Calculated properties

r2SCAN+rVV10 gives a surface Ru atom (bonded to O and 9 Ru, and to C and Ru of the adsorbate; 1.1 Å below the adsorbate-free surface's top heavy atom; one of 2 alike) beside the adsorbed product of the step Ru(dmbd)(CO)3 → Ru(dmbd)(CO)2* + CO* (dmbd = 2,3-dimethylbutadiene) on (2×2)-O/Ru(0001) (0.25 ML, hcp hollow) (adsorbate coverage of 0.99 per nm²) (remark: the product may have lower forms) a bonded Ru–O distance of 2.02 angstrom, a shortest Ru–Ru bond length of 2.60 angstrom, a largest bonded Ru–Ru distance of 2.82 angstrom, an interatomic distance of the Ru-C bond (substrate to adsorbate) of 2.33 angstrom and a Ru–Ru_ads bond length of 2.68 angstrom.